ligand exchange reaction [In(H2O)6]³⁺ + H2PO4⁻ → [In(H2PO4)(H2O)5]²⁺ + H2O in water, ligand, in any protonation state: phosphate | DLPNO-CCSD(T)/CBS//B3LYP-D4 plus ωB97M-V/SMD solvation with no outer waters (remark: the same calculation in ωB97M-V/SMD missed its lab check; the method's mean absolute error on like measurements is 9.5 log units) | log10 K_assoc at T = 25 °C: 10.0
aqueous equilibrium [Sn(H2O)6]⁴⁺ + Cl⁻ ⇌ [SnCl(H2O)5]³⁺ + H2O | r2SCAN-D4/SMD//B3LYP-D4 with no outer waters (remark: the same calculation in ωB97M-V/SMD missed its lab check; the method's mean absolute error on like measurements is 8.8 log units) | log10 K_assoc at T = 25 °C: 22.5
reaction [Ga(C2H8N2)(H2O)4]³⁺ + C2H8N2 ⇌ [Ga(C2H8N2)2(H2O)2]³⁺ + 2 H2O in aqueous solution, ligand, in any protonation state: ethylenediamine | PBE0-D3(BJ)/SMD//B3LYP-D4 with 12 explicit outer waters (remark: the same calculation in ωB97M-V/SMD missed its lab check; the method's mean absolute error on like measurements is 2.2 log units; a structure keeps a stray imaginary mode) | log10 K_assoc at T = 25 °C: 11.1
[Ru(H2O)6]3+ + C3H6NO2- = [Ru(C3H6NO2)(H2O)4]2+ + 2 H2O (aqueous), ligand, in any protonation state: β-alaninate | PBE0-D3(BJ)/SMD//B3LYP-D4 with 12 explicit outer waters (remark: the same calculation in ωB97M-V/SMD missed its lab check; the method's mean absolute error on like measurements is 2.2 log units) | log10 K_assoc at T = 25 °C: 17.0
[Ru(NH3)4(H2O)2]²⁺(aq) + NH3(aq) ⇌ [Ru(NH3)5(H2O)]²⁺(aq) + H2O | ωB97M-V/SMD//B3LYP-D4 with 12 explicit outer waters plus a DLPNO-CCSD(T) correction found without them (remark: the same calculation in ωB97M-V/SMD missed its lab check; the method's mean absolute error on like measurements is 2.3 log units) | log10 K_assoc at T = 25 °C: 6.2
aqueous-phase displacement of H2O from the [SnCl2(H2O)4]²⁺ ion by Cl⁻ to form [SnCl3(H2O)3]⁺ | ωB97M-V/SMD//B3LYP-D4 with no outer waters (remark: this method missed its lab check; the method's mean absolute error on like measurements is 8.1 log units) | log10 K_assoc at T = 25 °C: 17.6 | standard Gibbs free energy change for the reaction at 25 °C: -100.5 kJ mol⁻¹
aqueous complex formation ([Zn(H2O)6]^2+ + NO2^- = [Zn(NO2)(H2O)4]^+ + 2 H2O), ligand, in any protonation state: nitrite | ωB97M-V/SMD//B3LYP-D4 with 12 explicit outer waters plus a DLPNO-CCSD(T) correction found without them (remark: the same calculation in ωB97M-V/SMD missed its lab check; the method's mean absolute error on like measurements is 2.3 log units) | log10 K_assoc at T = 25 °C: 5.0
the aqueous equilibrium [Ga(H2O)6]³⁺ + C2H4N4 ⇌ [Ga(C2H4N4)(H2O)5]³⁺ + H2O, ligand, in any protonation state: 3-amino-1,2,4-triazole | PBE0-D3(BJ)/SMD//B3LYP-D4 with no outer waters (remark: the same calculation in ωB97M-V/SMD missed its lab check; the method's mean absolute error on like measurements is 8.8 log units) | log10 K_assoc at T = 25 °C: 4.3
addition of NH3 to [Mn(H2O)6]²⁺ to form [Mn(NH3)(H2O)6]²⁺ in aqueous solution | ωB97M-V/C-PCM//B3LYP-D4 with no outer waters (remark: the same calculation in ωB97M-V/SMD missed its lab check) | log10 K_assoc at T = 25 °C: 1.4
aqueous equilibrium [CeF4(H2O)2]⁻ + F⁻ ⇌ [CeF5]²⁻ + 2 H2O | r2SCAN-D4/SMD//B3LYP-D4 with no outer waters (remark: the same calculation in ωB97M-V/SMD missed its lab check; the method's mean absolute error on like measurements is 8.8 log units; Ce's f orbital was held fixed, which can move it by several kJ/mol) | log10 K_assoc at T = 25 °C: 10.1
NH3 binding to [Ru(NH3)3(H2O)3]³⁺ in water (giving [Ru(NH3)4(H2O)2]³⁺ + H2O) | ωB97M-V/SMD//B3LYP-D4 with no outer waters (remark: this method missed its lab check; the method's mean absolute error on like measurements is 8.1 log units) | log10 K_assoc at T = 25 °C: 9.7 | standard Gibbs free energy change for the reaction at 25 °C: -55.2 kJ mol⁻¹
S2O3²⁻ binding to [Fe(H2O)6]³⁺ in water to give [Fe(S2O3)(H2O)5]⁺ with release of H2O, ligand, in any protonation state: thiosulfate | ωB97M-V/SMD//B3LYP-D4 with 12 explicit outer waters (remark: this method missed its lab check; the method's mean absolute error on like measurements is 1.8 log units) | log10 K_assoc at T = 25 °C: 2.1 | standard Gibbs free energy change for the reaction at 25 °C: -12.0 kJ mol⁻¹
ligand exchange reaction [Cr(H2O)6]³⁺ + NO3⁻ → [Cr(NO3)(H2O)5]²⁺ + H2O in water, ligand, in any protonation state: nitrate | ωB97M-V/C-PCM//B3LYP-D4 with no outer waters (remark: the same calculation in ωB97M-V/SMD missed its lab check) | log10 K_assoc at T = 25 °C: 8.7
ligand exchange [Ni(H2O)6]²⁺ + C6H4O2²⁻ ⇄ [Ni(C6H4O2)(H2O)4]⁰ + 2 H2O in aqueous medium, ligand, in any protonation state: catecholate | PBE0-D3(BJ)/SMD//B3LYP-D4 with no outer waters (remark: the same calculation in ωB97M-V/SMD missed its lab check; the method's mean absolute error on like measurements is 8.8 log units; a structure keeps a stray imaginary mode) | log10 K_assoc at T = 25 °C: 25.5
the aqueous equilibrium [Pd(H2O)4]²⁺ + C2H3N3 ⇌ [Pd(C2H3N3)(H2O)3]²⁺ + H2O, ligand, in any protonation state: 1,2,4-triazole | ωB97M-V/C-PCM//B3LYP-D4 with no outer waters (remark: the same calculation in ωB97M-V/SMD missed its lab check) | log10 K_assoc at T = 25 °C: 13.5
ligand exchange [Zn(H2O)6]²⁺ + H2P2O7²⁻ ⇄ [Zn(H2P2O7)(H2O)4]⁰ + 2 H2O in aqueous medium, ligand, in any protonation state: pyrophosphate | r2SCAN-D4/SMD//B3LYP-D4 with 12 explicit outer waters (remark: the same calculation in ωB97M-V/SMD missed its lab check; the method's mean absolute error on like measurements is 1.9 log units) | log10 K_assoc at T = 25 °C: 5.5
the aqueous equilibrium [Ru(C2O4)(H2O)4]⁺ + C2O4²⁻ ⇌ [Ru(C2O4)2(H2O)2]⁻ + 2 H2O, ligand, in any protonation state: oxalate | r2SCAN-D4/SMD//B3LYP-D4 with 12 explicit outer waters (remark: the same calculation in ωB97M-V/SMD missed its lab check; the method's mean absolute error on like measurements is 1.9 log units) | log10 K_assoc at T = 25 °C: 7.2
aqueous equilibrium [Y(H2O)8]³⁺ + HPO4²⁻ ⇌ [Y(HPO4)(H2O)8]⁺, ligand, in any protonation state: phosphate | PBE0-D3(BJ)/SMD//B3LYP-D4 with no outer waters (remark: the same calculation in ωB97M-V/SMD missed its lab check; the method's mean absolute error on like measurements is 8.8 log units) | log10 K_assoc at T = 25 °C: 12.6
reaction [Hg(H2O)6]²⁺ + C2H7NO ⇌ [Hg(C2H7NO)(H2O)3]²⁺ + 3 H2O in aqueous solution, ligand, in any protonation state: ethanolamine | PBE0-D3(BJ)/SMD//B3LYP-D4 with no outer waters (remark: the same calculation in ωB97M-V/SMD missed its lab check; the method's mean absolute error on like measurements is 8.8 log units) | log10 K_assoc at T = 25 °C: 12.1
aqueous complex formation ([Hg(H2O)6]^2+ + C2H2N3^- = [Hg(C2H3N3)(OH)(H2O)2]^+ + 3 H2O), ligand, in any protonation state: 1,2,4-triazole | r2SCAN-D4/SMD//B3LYP-D4 with 12 explicit outer waters (remark: the same calculation in ωB97M-V/SMD missed its lab check; the method's mean absolute error on like measurements is 1.9 log units) | log10 K_assoc at T = 25 °C: 12.4
formation of [Zn(C6H4N3)(H2O)5]⁺ from [Zn(H2O)6]²⁺ and C6H4N3⁻ with release of H2O in aqueous solution, ligand, in any protonation state: benzotriazole | LC-ωPBE-D3(BJ)/SMD//B3LYP-D4 with no outer waters (remark: the same calculation in ωB97M-V/SMD missed its lab check; the method's mean absolute error on like measurements is 8.8 log units) | log10 K_assoc at T = 25 °C: 7.7
reaction [BiF4(H2O)]⁻ + F⁻ ⇌ [BiF5]²⁻ + H2O in aqueous solution | PBE0-D3(BJ)/SMD//B3LYP-D4 with no outer waters (remark: the same calculation in ωB97M-V/SMD missed its lab check; the method's mean absolute error on like measurements is 8.8 log units) | log10 K_assoc at T = 25 °C: 8.5
the aqueous equilibrium [Ni(NO3)2(H2O)4] + NO3⁻ ⇌ [Ni(NO3)3(H2O)3]⁻ + H2O, ligand, in any protonation state: nitrate | r2SCAN-D4/SMD//B3LYP-D4 with no outer waters (remark: the same calculation in ωB97M-V/SMD missed its lab check; the method's mean absolute error on like measurements is 8.8 log units) | log10 K_assoc at T = 25 °C: 0.6
complexation equilibrium [Ag(H2O)5]⁺ + C6H4N3⁻ ⇄ [Ag(C6H4N3)(H2O)] + 4 H2O in water, ligand, in any protonation state: benzotriazole | ωB97M-V/SMD//B3LYP-D4 with no outer waters (remark: this method missed its lab check; the method's mean absolute error on like measurements is 8.1 log units; a structure keeps a stray imaginary mode) | log10 K_assoc at T = 25 °C: 10.1 | standard Gibbs free energy change for the reaction at 25 °C: -57.8 kJ mol⁻¹